formula; symmetry; case; theory; remark; result
wurtzite GaN; P63mc; F on N's site next to Sn on Ga's site, charge +1, atom: Sn with 3 N at 2.12 Å and 1 F at 2.75 Å, part of the defect; r2SCAN ΔSCF; such values missed their lab check, which had only other elements; "Sn 3d BE shift referenced to the tin-on-gallium defect with charge +1 -1.12 eV; Sn 3d BE shift due to initial-state effects, relative to the Sn-on-Ga defect at q = +1 -0.87 eV; Sn 3d XPS shift due to final-state effects (referenced to tin substituting for gallium in the +1 charge state) -0.25 eV"
amorphous SiO2 film surface with an areal OH density of 4.1/nm²; -; "(cyclopentadienyl)tris(dimethylamido)hafnium adsorbed on a full inhibitor layer of butylphosphonic acid (bound by BuPO3H2 + OH* → PC4H10O3* + H2O; 3.4 per nm²), less one molecule per cell,, at a gas pressure of 10 Pa, in a 1.45 nm² simulation cell"; transition-state theory on rev-vdW-DF2//r2SCAN+rVV10; "not checked against measurements; one patch of a glass that a learned potential made; the slab has a lower form; with estimated vibrations"; log10 of the equilibrium site occupancy (fraction of sites) by the intact molecule at 250 °C, neglecting reactions -7.0
reaction CCHCHCHC* → CHCHCHC* + C* on Si-terminated hexagonal MoSi2(10-11); -; -; harmonic transition-state theory on rev-vdW-DF2; "this method missed its lab check on barriers; the saddle has no imaginary mode on a rigid slab; the surface itself rearranges; the barrier may be too low, as DFT didn't follow the whole path"; "log10(kf/s⁻¹) at 200 °C -4.1; log10(kf/s⁻¹) at 300 °C -1.2; log10(kf/s⁻¹) at 400 °C 0.8; log10 of the backward rate constant in site⁻¹ s⁻¹ at 300 °C and unit coverages 0.4"
HfO2:Y (Pca2₁, 6.25% cation-site substitution, 1.56% of O sites vacant for charge balance); -; (111) film, equibiaxial strain -1%, one SQS realization, cell contents Hf30Y2O63; r2SCAN+rVV10; -; "mean BEC of Y 3.97 e; mean BEC of Hf 5.17 e; mean BEC of O -2.59 e"
AlBr2I* → AlBrI* + Br* step on the Al-terminated γ-TiAl(110) slab; -; -; rev-vdW-DF2; this method puts whole depositions too far uphill; ΔrE for separately adsorbed species 0.02 eV
iridium(111); -; -; RPBE; -; work function φ 5.31 eV
amorphous InGaZnO_x (In/Ga/Zn molar ratio 2/1/3); -; "In atom (bonded to 5 O; 3.58 Å from the defect) at an O vacancy holding one H (charge +1; as H on metal; the missing O was bonded to 1 In, 2 Ga and 1 Zn; nearest metals Ga at 1.8 Å, Zn at 2.0 Å, Ga at 2.3 Å, In at 2.6 Å and In at 3.3 Å)"; r2SCAN; "such values missed their lab check, which had only other elements; a learned potential made the glass"; "¹¹⁵In nuclear quadrupole coupling constant (C_Q) 176 MHz; η (EFG) 0.47"
gas-phase reaction ZnCp2 → ZnCp + Cp; -; -; a collision-limit estimate on ωB97M-V//PBE0-D3(BJ); not checked against measurements; "upper-limit estimate of log10(k∞ / s⁻¹) at T = 200 °C -8.6; upper-limit estimate of log10(k∞ / s⁻¹) at T = 300 °C -3.8; upper-limit estimate of log10(k∞ / s⁻¹) at T = 400 °C -0.5"
*SiH2Br → *SiHBr + *H over W(110); -; -; rev-vdW-DF2; -; "Si-H bond length in the transition state (breaking bond) 2.18 Å; imaginary frequency of the transition state (magnitude, rigid slab) 437 cm⁻¹; q_ads(TS), net Bader charge -0.64 e"
5-layer stack of MoS2 in AbA BcB AbA BaB CbC stacking; -; stacking order: bottom → top, anions: uppercase; HSE06-D3(BJ) on r2SCAN+rVV10 geometries; not checked against measurements; "ΔV (top vacuum − bottom vacuum) 51.9 mV; 2D sheet polarization normal to the plane (positive toward the top) 0.460 pC/m"
free-standing fluorite (Fm-3m) CeO2(100) slab with 6 cation layers; -; NH3 uptake: 1 per 29 Å² per face; one-shot HSE06 on r2SCAN+rVV10 orbitals and geometries; "not checked against measurements; sensitive to the arrangement of H; the k-mesh can miss a band edge"; ionisation potential averaged over the two faces 6.23 eV
Si-I; -; Ga_Si-Fe_i pair, charge +1, spin 2, about Cs symmetry, nucleus: Si with 4 Si at 2.36 to 2.42 Å and 1 Fe at 2.72 Å, 2.72 Å from the atom with the most spin; PBEsol on HSE06 geometries; the isotropic part lacks core polarization; "isotropic part of the ²⁹Si hyperfine tensor -3.98 MHz; anisotropic ²⁹Si hyperfine constant b (A∥ = a + 2b) -1.21 MHz"
reaction Cu(P(CH3)3)(acac)(g) + 3 Al(C2H5)3(g) → CuAl2(s) + Al(C2H5)2(acac)(g) + P(CH3)3(g) + 7 C2H4(g) + 7/2 H2(g); -; acac: acetylacetonate; ωB97M(2) with measured sublimation enthalpies and rev-vdW-DF2's formation energy of the solid; the same calculation in ωB97M-V missed its lab check; enthalpy change of the reaction at 298 K 3.30 eV
the gas-phase insertion WBr5 + SiH2 → W(SiH2Br)Br4; -; -; ωB97X-D3(BJ); the bond is only partly broken in the product; "interatomic distance of the former W–Br bond in the product 2.80 Å; Mayer bond order between the formerly bonded W and Br atoms in the product 0.38; r(W–Si) for the bond formed in the product 2.50 Å; Mayer bond order between the newly bonded W and Si atoms in the product 0.84; r(Si–Br) for the bond formed in the product 2.25 Å; Mayer bond order between the newly bonded Si and Br atoms in the product 0.97"
ZnEt2 adsorbed on TiN(111), with a full layer of NH in the places of the next N; -; non-dissociative adsorption, θ = 0.68 nm⁻²; r2SCAN+rVV10; an idealized termination; "deformation energy of the substrate 0.01 eV; adsorbate distortion energy 0.01 eV; interaction energy (E_int) of the distorted fragments, adsorbate and surface -0.62 eV; adsorption energy contribution from nonlocal vdW correlation -0.40 eV"
vanadium silicide (VSi2); P6_222, #180; v_V; RPBE + transition-state theory with r2SCAN vibrations; "the same calculation in r2SCAN missed its lab check on diffusion in compounds; a lower path may exist; uses lower magnetic states in which it wasn't relaxed"; log10 of the defect diffusivity in the basal plane in cm²/s at 300 °C -39.9
4H hexagonal YAlO3; -; stress-free; r2SCAN+rVV10; "not checked against measurements; the 4H hexagonal cell's phonons weren't tested"; E_rel (perovskite reference) 578.9 meV per formula unit
InGaZnO4; P2/m; S on O's site, with its cations ordered, on the O site with 1 Ga + 3 In neighbours at a mean 2.15 Å, net spin 0 μB at charge +6 and 1 μB at charge +5, in a metastable form at charge +6; DD-r2SCAN; "it has rearranged away from the named sites; the same atoms are lower as another defect; one charge is never the lowest (negative U); an unsure charge correction"; "ΔQ (+6/+5) 6.06 amu^½ Å; ΔR_max between charge states +6 and +5 0.50 Å"
hydroxylated h-La2O3(0001) with 10.0 OH nm⁻²; -; reaction aniline → NHPh* + H* (by N-H scission), at a gas pressure of 10 Pa, in a 1.20 nm² simulation cell; transition-state theory on rev-vdW-DF2//r2SCAN+rVV10; "this method missed its lab check on sticking probabilities; includes a rearrangement of the surface; the product can fall back, so it assumes a further step that takes 1 s; the product is barely a minimum; the slab has a lower form; the surface has many forms, and lower ones may exist; with estimated vibrations"; "base-10 logarithm of the per-site net rate in s⁻¹ at 150 °C, assuming no competing reactions -7.0; base-10 logarithm of the per-site net rate in s⁻¹ at 250 °C, assuming no competing reactions -8.4; base-10 logarithm of the per-site net rate in s⁻¹ at 350 °C, assuming no competing reactions -9.3; base-10 logarithm of the per-site net rate in s⁻¹ at 450 °C, assuming no competing reactions -10.0"
lone titanium atom on a free-standing one-layer 1H-MoSe2 membrane with one vacant Se column (two Se atoms missing); -; relaxed adsorption geometry; r2SCAN+rVV10; this method missed its lab check; out-of-plane distance from the centre plane of the sheet 1.79 Å
pair of neutral B and C atoms in vacuum; -; lowest electronic state found, head-on collision, vs. center-of-mass energy; scalar-relativistic MP2; not checked against measurements; "classical turning point at 1 eV 1.050 Å; classical turning point at 3 eV 1.006 Å; classical turning point at 100 eV 0.4921 Å; classical turning point at 300 eV 0.3152 Å; classical turning point at 1000 eV 0.1768 Å; classical turning point at 3000 eV 0.0878 Å"
polar orthorhombic (Pca21) ZrO2 with Al on 3.12% of the cation sites and Ta on 3.12% of the cation sites; -; stress-free, one quasi-random Zr30AlTaO64 cell; HSE06; not checked against measurements; calculated energy gap (counting any defect levels) 5.27 eV
O dangling bond (backed by one Si) near the interface of SiO2 on the polar faces of 4H-SiC; -; 3.3 Å into the amorphous SiO2 from interface 1, the Si face, (0001), of 4H-SiC against SiO2, Fermi level at the VBM of 4H-SiC, against H2 molecules; HSE06; "one site in one model; not checked against measurements"; "defect formation energy from the H-passivated site, charge state 0 3.27 eV; defect formation energy from the H-passivated site, charge state -1 4.36 eV"
La3TiBi5; P63/mcm; r2SCAN structure; PBEsol + Boltzmann transport with a constant mean free path; "the same calculation in r2SCAN missed its lab check; without dispersion, so weakly bound layers or chains may lie too far apart; the mean Hall coefficient's sign depends on the scattering that is assumed; so anisotropic that a polycrystal's value can lie far from the mean"; "weak-field ordinary Hall coefficient at 295 K with the magnetic field along the a axis 7.42 ×10⁻¹⁰ m³/C; low-field ordinary Hall coefficient RH at 295 K for B ∥ c -30.7 ×10⁻¹⁰ m³/C; ordinary Hall coefficient R0 in the weak-field limit at 295 K, averaged over directions (negative for electron-like carriers) -5.29 ×10⁻¹⁰ m³/C"
rutile TiO2 with 1 Zr for Ti in 8 formula units; -; (110) film clamped to the lattice of RuO2, space group C2, the ideal rutile cell's axes a ≤ b; LDA; "not checked against measurements; functionals give different space groups; for one orientation of the dopants; undoped rutile TiO2 comes out much too soft; includes local shifts around the defects"; "polar displacement parallel to a averaged over titanium sites 0.013 Å; b component of the average Ti polar displacement 0.013 Å; mean polar displacement Δ_Ti along c 0.000 Å"
gaseous BH3(OMe2); -; name: (dimethyl ether)trihydridoboron; ωB97M-V//ωB97X-D3(BJ); not checked against measurements; "vertical ionization potential 10.48 eV; adiabatic ionisation potential (AIP) 8.91 eV"
solid Y(C11H20NO2)3 (C11H20NO2 has SMILES COCCN=C(C)C=C([O-])C(C)(C)C); -; hypothetical molecular crystal built by substitution into the Er analogue's structure, P-1, 2 f.u. per primitive cell; PBE0-D4//rev-vdW-DF2; the same calculation in rev-vdW-DF2 missed its lab check on differences between like compounds; "ΔE_sub (static, no vibrations) 146.3 kJ/mol; enthalpy of sublimation at 298 K, estimated as the static sublimation energy minus 2RT 141.3 kJ/mol; van der Waals (D4) contribution to the static-lattice sublimation energy 186.1 kJ/mol"
amorphous In-Ga-Zn oxide (In:Ga:Zn = 2:1:2); -; "O atom (neighbours Zn at 1.98 Å (which has 4 O), Zn at 2.00 Å (4 O), In at 2.09 Å (5 O), Zn at 2.16 Å (5 O); 2.48 Å from the defect) at interstitial H (charge -1; as H on metal; nearest metals Zn at 1.5 Å, Zn at 1.9 Å, Zn at 2.3 Å, In at 2.7 Å and Zn at 3.3 Å)"; r2SCAN ΔSCF; "not checked against measurements; a learned potential made the glass; usually not the lowest form at this charge; includes a lasting rearrangement of the glass; without the cell's charged background, about 0.2 eV higher per unit of positive charge"; EB(O 1s) − ⟨EB(O 1s, defect-free film)⟩ -0.64 eV
Hf0.5Zr0.5O2 + 6.25 at.% Ga (cation basis), orthorhombic Pbca, antipolar, with 1.56% of O sites empty to balance the dopant charge; -; Hf15Zr15Ga2O63 SQS supercell, one configuration, matched to the polar phase's (001) plane at 0% biaxial strain, own lowest-energy orientation; r2SCAN+rVV10; -; "average volume per cation 32.98 Å3; mean in-plane stress (tensile positive) -0.6 GPa"
CCHCHC adsorbed on Rh(111); -; -; optB88-vdW//rev-vdW-DF2; the same calculation in rev-vdW-DF2 missed its lab check; energy of formation from CH4(g) and H2(g) 4.14 eV
C-substituted Si3Ge (P-4m2, 12.5% of the Ge sublattice, dopant concentration 1.5×10²¹ cm⁻³); -; ordered alloy, neutral dopants in a periodic supercell, undoped r2SCAN lattice parameters, without SOC; r2SCAN; the same calculation in HSE06 missed its lab check; calculated energy gap change due to doping, between the band edges of host character 0.006 eV
SiOₓ glass (x = 1.5, simulated as Si44O66); -; reaction Si-Si + H2O → Si-OH + H-Si of one molecule with one Si-Si bond, at one 2.41 Å bond picked for a low transition state, with the attacked Si bonded to 2 O and 2 Si, and the leaving Si to 4 Si at angles of 97°, 118° and 121° to the bond; transition-state theory on r2SCAN+rVV10; "not checked against measurements; the glass is a bond-switching model; no tunnelling or back reaction"; log10(A/s⁻¹) at 900 °C (ZPE term included in A) 12.7